Simulation summary

At the DFT (LDA) level, single-layer SnTe with the SnS-type structure (at +2% strain along the armchair axis with the other axis held, in a form with no polar shift, on the polar form's lattice) (remark: not checked against measurements) shows a relative energy (polar phase set to zero) of 1.02 meV per 4-atom cell.
At the r2SCAN+rVV10 level, an SnS-type monolayer of SnSe (at +4% strain along the zigzag axis with the other axis held, in a form with the cell's two metals shifted opposite ways, on the polar form's lattice) (remark: not checked against measurements) shows a relative energy (polar phase set to zero) of 65.20 meV per 4-atom cell.
At the HSE06 on r2SCAN+rVV10 geometries level, an SnS-type monolayer of GeSe (at +4% strain along the armchair axis with the other axis held, in a form with no polar shift, on the polar form's lattice) (remark: not checked against measurements) shows a relative energy (polar phase set to zero) of 737.20 meV per 4-atom cell.